PET-OMAD-S (machine-learned potential) gives Li2HI in P4/mmm (remark: doubtful: the cell and its end members may not have kept one structure) a mixing energy relative to LiH and LiI in the Fm-3m structure of 288.5 meV atom⁻¹.
DFT-PBEsol gives Li4HI3 in Pm-3m (remark: doubtful: the cell and its end members may not have kept one structure) a mixing energy relative to LiH and LiI in the Fm-3m structure of 168.9 meV atom⁻¹.